compound  symmetry  case  functional  remark  result
YRuZn4  F-43m  -  PBEsol  -  theoretical electronic band gap 0.00 eV
RuCoPbO6  P312  -  r2SCAN  -  unit-cell parameter a 5.046 Å; cell length c 4.895 Å; density ρ 7.127 g/cc; ⟨dNN⟩ 1.927 Å; minimum distance from Ru to its nearest neighbors 1.910 Å; maximum first-shell bond length around ruthenium 1.910 Å
V4Pd4AgAu3  C2  -  PBEsol  doubtful  mean atomic volume 14.6 Å³/atom
Ta2WSiC4  P3m1  (0001)-plane biaxial strain: +1.5%  r2SCAN  -  mean atomic volume 13.1 Å³/atom
K3Ag2AuAs2  C2/m  (001)-plane biaxial strain: -2.4%  r2SCAN  -  maximum first-shell bond length around arsenic 2.566 Å; εzz (z normal to the (001) plane) 1.823 %
VRh  Cmmm  (001)-plane biaxial strain: -1%  WC  -  density of states N(E) averaged over approximately EF ± 0.2 eV 0.752 states/eV per atom; ⟨vF⟩ 2.668 10⁵ m/s
Ba2AuP  R3m  -  N12  without LO-TO splitting  highest phonon wavenumber at q = 0 (without LO–TO splitting) 205 cm-1
RuZn7  Fm-3m  +2% [001] uniaxial strain, lateral dimensions fixed  PET-MAD-S 1.6 (machine-learned potential)  -  total energy per atom referenced to zero strain 2.499 meV per atom; stress along the uniaxial loading direction (positive for tension) 2.819 GPa
RuSe4  C2/m  -  HSE06  -  theoretical electronic band gap 0.00 eV
Hf3Te2  I4/mmm  -  rVV10  -  mean atomic volume 25.6 Å³/atom
AgBaCoH6  F-43m  -  RPA@r2SCAN  -  formation energy per atom -0.13 eV per atom
Ti6NiAl  Pm-3  (001)-plane biaxial strain: -0.5%  r2SCAN+rVV10  -  mean atomic volume 15.5 Å³/atom
Zr2S3Se  Fmm2  at p = 16 GPa  r2SCAN+D3(BJ)  -  theoretical electronic band gap 0.00 eV
AlTi2BiO6  I4mm  -  PET-OMat-S (machine-learned potential)  -  frequency of the lowest Γ-point optical mode (negative values denote imaginary frequencies) 52.73 cm-1
C9H6FeO8  P-1  -  r2SCAN0  -  theoretical min. direct gap 4.680 eV
SnP2O6F2  P-3  -  SevenNet-0+D3(BJ) (machine-learned potential)  -  B0 20 GPa